When an intermediate of the gas-phase ligand exchange Co(acac)2 + SiH2I2 → Co(acac)I + SiH2IOC(CH3)(CHC(CH3)(O)) (quartet, with both the old and the new bonds; acac: acetylacetonate) is calculated with ωB97X-D3(BJ), the length of the Co–O bond that is cleaved in the reaction is 1.99 Å, the MBO(Co–O) for the bond broken during the reaction is 0.63, the length of the Si–I bond that is cleaved in the reaction is 2.49 Å, the MBO(Si–I) for the bond broken during the reaction is 0.94, the d(Co–I) for the bond formed by the reaction is 2.68 Å and the Mayer bond order of the new Co–I bond made by the reaction is 0.50.